Compound, Symmetry, System, Theory, Remark, Surface formation energy [J/m²]
ordered CaAuAs0.5Sb0.5(11-20) surface, "P3m1, no. 156", 4.5 Å thick film, HSE06 hybrid DFT, doubtful: it includes the strain energy of another functional's geometry, 0.7
SrNiSi2(10-10) surface, "R-3m, no. 166", 5.6 Å thick film, HSE06 hybrid DFT, doubtful: it includes the strain energy of another functional's geometry, 1.3
MgScIr2Ga2, P-3m1, "(11-20) surface, 8.7 Å film", r2SCAN meta-GGA, -, 1.7
W5As4(110) surface, "I4/m, no. 87", 6.8 Å thick film, optPBE-vdW, doubtful: it includes the strain energy of another functional's geometry, 1.2
Mg4Ag5Sn(110) surface, "P4/mmm, no. 123", 9.6 Å thick film, HSE06 hybrid DFT, doubtful: it includes the strain energy of another functional's geometry, 0.7
Ta6WMo, I4/mmm, "(100) surface, 4.6 Å film", DFT (PBEsol), -, 2.9
ScAlGe, C2/m, "(100) surface, 12.3 Å film", PET-OMAD-S (machine-learned potential), -, 1.1
Zr2TiGeO8(100) surface, "Cmmm, no. 65", 9.9 Å thick film, rigid-ion Morse (force field), -, 2.2
BaZnIn3(100) surface, "I4mm, no. 107", 7.1 Å thick film, SCAN+rVV10, doubtful: it includes the strain energy of another functional's geometry, 0.8
InGa2Te4(101) surface, "I-42m, no. 121", 10.9 Å thick film, DFT (PBEsol), -, 0.3
Pt2Pd(110) surface, "I4/mmm, no. 139", 9.8 Å thick film, HSE06 hybrid DFT, doubtful: it includes the strain energy of another functional's geometry, 1.9
TiNi2Cu, Pmmn, "(001) surface, 13.1 Å film", HSE06 hybrid DFT, doubtful: it includes the strain energy of another functional's geometry, 2.2